Calculated properties

CuAu-ordered Ga0.5Al0.5N, neutral N monovacancy, 32-atom host supercell by GGA-PBEsol (remark: doubtful: the moment doesn't fit the electron count, so bands are partly filled on this k-mesh) -> net spin moment of the cell 0.872 μB, largest spin moment on one atom 0.096 μB
Li3AgBe4P4 (No. 107), neutral P monovacancy (site 1 of 3), 24-atom host supercell by RPBE -> net spin moment of the cell 0.925 μB, largest spin moment on one atom 0.100 μB
ordered Ge0.5Si0.5C (No. 160), neutral native C interstitial, 28-atom host supercell by GGA-PBE -> net spin moment of the cell 2 μB, largest spin moment on one atom 0.240 μB
CsAgO (I4/mmm), Pb substituting for Ag, 8.33% Pb by PBE+D3(BJ) -> net spin moment of the cell 1 μB, largest spin moment on one atom 0.703 μB
ordered InTe0.25Se0.25S0.5 (No. 156), As incorporated on the Se sublattice, (0001) biaxial strain ε_∥ = -1.5% (ordered-cell indexing), 1 of 4 sublattice sites by PBE+D3 (remark: doubtful) -> net spin moment of the cell 0.145 μB, largest spin moment on one atom 0.045 μB
Mg2PCl (P-6m2), O substituting for Cl, 1 in 8 by HSE (remark: doubtful) -> net spin moment of the cell 0.000 μB, largest spin moment on one atom 0.000 μB
Cd3SSeTe (P1), Sb substituting for Te (site 1 of 2), 1 in 4 by GGA-PBE (remark: doubtful: the moment doesn't fit the electron count, so bands are partly filled on this k-mesh) -> net spin moment of the cell 0.667 μB, largest spin moment on one atom 0.148 μB
TiCl3, Fe incorporated on the Ti sublattice in a sheet, 1 of 8 replaced by GGA-PBE (remark: doubtful: the moment doesn't fit the electron count, so bands are partly filled on this k-mesh) -> net spin moment of the cell 10.12 μB, largest spin moment on one atom 3.533 μB
TlAg2I3 (No. 63), Te incorporated on the I sublattice (2-fold site), 1 of 12 replaced by PW91 -> net spin moment of the cell 1 μB, largest spin moment on one atom 0.503 μB
ordered BaHg0.5Zn0.5O2 (No. 123), neutral O monovacancy (6-fold site), (001) biaxial strain ε = +2% (indexed on the ordered crystal's axes), 32 atoms per cell by GGA-PBE (remark: doubtful) -> net spin moment of the cell 0.444 μB, largest spin moment on one atom 0.017 μB
InGa3N4 (P3m1), Fe substituting for Ga (site 3 of 3), 1 in 12 by GGA-PBE -> net spin moment of the cell 5 μB, largest spin moment on one atom 3.658 μB
SiO2 (No. 5), F incorporated on the O sublattice (site 5 of 5), 1 of 24 replaced by GGA-PBEsol -> net spin moment of the cell 1 μB, largest spin moment on one atom 0.136 μB